First-principles data

chlorinated monoclinic-phase HfO<sub>2</sub>(-111), 2.3 nm⁻² terminal Cl plus 6.9 nm⁻² bridging Cl, recoil ejection of HfCl3 from the surface, Hf at z<sub>top</sub> − 2.16 Å (z<sub>top</sub> = highest atom), HfCl<sub>3</sub> kicked as one unit along the outward normal with its shared ligands, bonded to the surface via 4 Hf-O and 5 Cl-Hf, A = 1.31 nm², T = 0 K, 17.21 eV recoil, single trajectory; r²SCAN molecular dynamics (remark: may be off, as the trajectory didn't conserve energy well); normal kinetic energy of HfCl<sub>3</sub> at 160.53 fs 2.67 eV; normal kinetic energy of HfCl<sub>3</sub> at 199.53 fs 2.29 eV; normal kinetic energy of HfCl<sub>3</sub> at 238.53 fs 2.15 eV; normal kinetic energy of HfCl<sub>3</sub> at 280.53 fs 1.90 eV; normal kinetic energy of HfCl<sub>3</sub> at 325.53 fs 1.77 eV; normal kinetic energy of HfCl<sub>3</sub> at 370.52 fs 1.92 eV